DFT results

| Formula | System | Theory | Remark | Result |
|---|---|---|---|---|
| amorphous InGaZnO4 of low density (4.75 g/cm³) | In atom (neighbours O at 2.12, 2.13, 2.27 and 2.28 Å; nearest metal Ga at 3.02 Å; 3.41 Å from the defect) with the most spin in its sphere at an O vacancy holding one H (charge 0; as H on metal; the missing O was bonded to 2 In and 1 Ga; nearest metals Ga at 1.7 Å, In at 2.7 Å, Zn at 3.3 Å, Ga at 3.3 Å and In at 3.4 Å) | HSE06 on r2SCAN geometries | a learned potential made the glass | s-channel spin population in the atom's projector augmented-wave sphere 0.254 electrons; p spin population ρp inside the atom's PAW sphere 0.099 electrons; d-projected spin population within the atomic PAW sphere 0.001 electrons |
| hydroxylated α-cristobalite SiO2(101) (single silanols, 4.9 OH/nm²) | band of the torsion of OH bonded to Si (one mode per cell) at the reacting site before the step O-MoCl4* + H2O → O-MoCl3(OH)* + HCl (earlier: MoCl5 binds at O-H and loses Cl as HCl), 1.6 nm² per periodic cell | rev-vdW-DF2 | not checked against measurements | absolute IR intensity A per cell (E-field perpendicular to the surface) 0.0 km/mol |